Simulation summary

[r2SCAN] β-trisilicon tetranitride, interstitial palladium: Bader charge on Pd for defect charge state q = +2 = 0.71 e, Bader charge on Pd for defect charge state q = +1 = 0.43 e, Bader charge on Pd for defect charge state q = 0 = -0.02 e, Bader charge on Pd for defect charge state q = -2 = -0.80 e
[r2SCAN] zinc-blende gallium monoarsenide, palladium at the gallium position: Bader charge on Pd for defect charge state q = -2 = -0.22 e
[r2SCAN] wurtzite aluminium nitride in P63mc, palladium at the aluminum position: Bader charge on Pd for defect charge state q = +2 = 0.99 e, Bader charge on Pd for defect charge state q = +1 = 0.87 e, Bader charge on Pd for defect charge state q = 0 = 0.75 e, Bader charge on Pd for defect charge state q = -1 = 0.54 e, Bader charge on Pd for defect charge state q = -2 = 0.17 e, Bader charge on Pd for defect charge state q = -3 = -0.29 e
[r2SCAN] monoclinic zirconium(IV) oxide, interstitial palladium: Bader charge on Pd for defect charge state q = +4 = 1.34 e, Bader charge on Pd for defect charge state q = +3 = 1.06 e, Bader charge on Pd for defect charge state q = +2 = 0.78 e, Bader charge on Pd for defect charge state q = 0 = 0.08 e
[r2SCAN] rutile (titanium(IV) oxide), palladium at the titanium position: Bader charge on Pd for defect charge state q = 0 = 1.60 e, Bader charge on Pd for defect charge state q = -1 = 1.41 e, Bader charge on Pd for defect charge state q = -2 = 1.20 e, Bader charge on Pd for defect charge state q = -3 = 1.05 e, Bader charge on Pd for defect charge state q = -4 = 0.86 e